Within PET-OMAD-S (machine-learned potential), Nb2Ta3V2C7 in #160 (uniaxial [0001] strain of +0.8%) is found to have a volume of 10 Å³ per atom.
Cs5CuAs2 in R-3m was studied in MACE-MPA-0 (machine-learned potential), where its elastic constant C44 equals 2.11 GPa, its Poisson's ratio (Hill average) equals 0.346, its longitudinal speed of sound in a polycrystal equals 2.112 km/s, its transverse speed of sound in a polycrystal equals 1.024 km/s and its elastic Debye temperature equals 100.1 K.